DFT results

compound; symmetry; functional; result
CoGaInO4; Imma; r²SCAN+U shifted to the HSE06 gap; "refractive index for 589 nm light polarised parallel to the a-axis 2.02; refractive index nb at 589 nm 2.05; refractive index for 589 nm light polarised parallel to the c-axis 2.02"
SrFeIO6; P312; r2SCAN; Fe-site μ_spin magnitude (incl. SOC) 3.92 μB